DFT results

[r2SCAN+rVV10] HfZrSnO6 (space group P-1): mass density = 7.62 g/cm^3, ΔE vs. competing phases = 51 meV atom⁻¹, cohesive energy (E_coh) = 6.85 eV per atom
[r2SCAN] LiBiO2 (space group P4/nmm): mass density = 6.13 g/cm^3, cohesive energy (E_coh) = 3.71 eV per atom
[r2SCAN] La2 Nb1 O5 (space group C2/m): mass density = 6.00 g/cm^3, ΔE vs. competing phases = 25 meV atom⁻¹, cohesive energy (E_coh) = 7.01 eV per atom
[r2SCAN] B6 Mn1 Y1 Zr1 (space group Pbam): mass density = 5.66 g/cm^3, ΔE vs. competing phases = 0 meV atom⁻¹, cohesive energy (E_coh) = 6.37 eV per atom, density of states at the Fermi level = 0.13 per eV per atom
[r2SCAN] Au7 Bi1 Cr1 (space group Pmmn): mass density = 16.12 g/cm^3, ΔE vs. competing phases = 17 meV atom⁻¹, cohesive energy (E_coh) = 3.33 eV per atom, density of states at the Fermi level = 0.35 per eV per atom
[r2SCAN] B29 Ba5 O4 (space group C2): mass density = 4.32 g/cm^3, ΔE vs. competing phases = 9 meV atom⁻¹, cohesive energy (E_coh) = 6.20 eV per atom
[r2SCAN+U] Cu4 Fe3 In8 Mn1 O20 (space group Pmm2): mass density = 6.24 g/cm^3, ΔE vs. competing phases = 11 meV atom⁻¹
[r2SCAN] Ga2 Mo1 O5 (space group P2/c): mass density = 6.20 g/cm^3, ΔE vs. competing phases = 161 meV atom⁻¹, cohesive energy (E_coh) = 5.12 eV per atom
[r2SCAN] Cr1 Hf1 Sn2 (space group Pmma): mass density = 9.51 g/cm^3, ΔE vs. competing phases = 80 meV atom⁻¹, cohesive energy (E_coh) = 4.21 eV per atom, density of states at the Fermi level = 0.31 per eV per atom
[r2SCAN+rVV10] SiTeO5 (space group Pnma): mass density = 4.66 g/cm^3, ΔE vs. competing phases = 41 meV atom⁻¹, cohesive energy (E_coh) = 4.93 eV per atom
[r2SCAN] Mg1 O3 Si1 (space group P2₁): mass density = 2.45 g/cm^3, ΔE vs. competing phases = 128 meV atom⁻¹, cohesive energy (E_coh) = 5.92 eV per atom; vs observed: Mg1 O3 Si1 (phase not stated): density = 3.192 g/cm³ (298 K, monoclinic crystals)
[r2SCAN] ilmenite-type MgIrO₃: mass density = 8.26 g/cm^3, cohesive energy (E_coh) = 5.09 eV per atom, density of states at the Fermi level = 0.226 per eV per atom
[r2SCAN] Br1 Ca10 Cl1 Cs4 F22 (space group Amm2), NSP calculation: mass density = 3.62 g/cm^3, cohesive energy (E_coh) = 5.02 eV per atom
[PBEsol] Ga3 V4 Zn1 (space group P4̄m2): mass density = 7.32 g/cm^3, ΔE vs. competing phases = 72 meV atom⁻¹, density of states at the Fermi level = 0.93 per eV per atom
[r2SCAN+rVV10] Rb2CuPd2S4 (space group C2/m): mass density = 4.47 g/cm^3, ΔE vs. competing phases = 35 meV atom⁻¹, cohesive energy (E_coh) = 3.78 eV per atom
[r2SCAN+rVV10] Cl7 Sb1 Zn1 (space group C2/m): mass density = 3.22 g/cm^3, ΔE vs. competing phases = -1 meV atom⁻¹, cohesive energy (E_coh) = 2.60 eV per atom
[r2SCAN] B2 Rh1 Sc3 (space group Pbcm): mass density = 4.78 g/cm^3, ΔE vs. competing phases = 58 meV atom⁻¹, cohesive energy (E_coh) = 5.75 eV per atom, density of states at the Fermi level = 0.60 per eV per atom
[r2SCAN+rVV10] Bi1 Mn1 Si2 (space group C2/m): mass density = 7.63 g/cm^3, ΔE vs. competing phases = 69 meV atom⁻¹, cohesive energy (E_coh) = 4.05 eV per atom, density of states at the Fermi level = 0.24 per eV per atom
[r2SCAN] Ba2 Se5 V2 (space group Pbam): mass density = 5.04 g/cm^3, ΔE vs. competing phases = 70 meV atom⁻¹, cohesive energy (E_coh) = 4.44 eV per atom
[HSE06] monoclinic WO2 (space group P21/c): mass density = 10.86 g/cm^3, ΔE vs. competing phases = 29 meV atom⁻¹; vs observed: density = 10.82 g/cm³ (monoclinic, X-ray density)
[r2SCAN+rVV10] Mg5 Se3 (space group I4/mmm): mass density = 3.40 g/cm^3, ΔE vs. competing phases = 154 meV atom⁻¹, cohesive energy (E_coh) = 3.10 eV per atom, density of states at the Fermi level = 0.26 per eV per atom
[r2SCAN] CaRuSiSe5 (space group P21): mass density = 4.95 g/cm^3, ΔE vs. competing phases = 152 meV atom⁻¹, cohesive energy (E_coh) = 4.03 eV per atom
[r2SCAN] ScTi2Mn (space group P4/nmm): mass density = 4.73 g/cm^3, ΔE vs. competing phases = 72 meV atom⁻¹, cohesive energy (E_coh) = 4.15 eV per atom, density of states at the Fermi level = 0.62 per eV per atom
[r2SCAN] 6R-CaGe₂ (space group R3̄m): mass density = 4.39 g/cm^3, cohesive energy (E_coh) = 3.84 eV per atom, density of states at the Fermi level = 0.109 per eV per atom
[r2SCAN+rVV10] Fe2 Mg2 Se5 (space group Pca2₁): mass density = 5.34 g/cm^3, ΔE vs. competing phases = 99 meV atom⁻¹, cohesive energy (E_coh) = 3.76 eV per atom
[r2SCAN] Sr1 W3 (space group P3̄m1): mass density = 9.88 g/cm^3, ΔE vs. competing phases = 51 meV atom⁻¹, density of states at the Fermi level = 0.43 per eV per atom
[r2SCAN+rVV10] Bi1 Cl1 (space group P3̄m1): mass density = 6.10 g/cm^3, ΔE vs. competing phases = 257 meV atom⁻¹, cohesive energy (E_coh) = 2.47 eV per atom, density of states at the Fermi level = 0.07 per eV per atom
[r2SCAN] Ga1 Mn3 Zr2 (space group P6₃/mmc): mass density = 6.79 g/cm^3, ΔE vs. competing phases = 5 meV atom⁻¹, cohesive energy (E_coh) = 4.31 eV per atom, density of states at the Fermi level = 0.75 per eV per atom
[r2SCAN] Sn2 Ti1 W1 (space group P4/n): mass density = 9.04 g/cm^3, ΔE vs. competing phases = 162 meV atom⁻¹, cohesive energy (E_coh) = 4.82 eV per atom, density of states at the Fermi level = 0.47 per eV per atom
[r2SCAN] Ag2HfGeO5 (space group P41): mass density = 7.07 g/cm^3, ΔE vs. competing phases = 57 meV atom⁻¹, cohesive energy (E_coh) = 5.23 eV per atom
[r2SCAN+rVV10] Cu1 O6 Sc2 Te1 (space group Pca2₁): mass density = 5.32 g/cm^3, ΔE vs. competing phases = 117 meV atom⁻¹, cohesive energy (E_coh) = 5.59 eV per atom
[r2SCAN] C1 F8 Sn1 (space group Pc): mass density = 3.17 g/cm^3, ΔE vs. competing phases = 28 meV atom⁻¹, cohesive energy (E_coh) = 4.08 eV per atom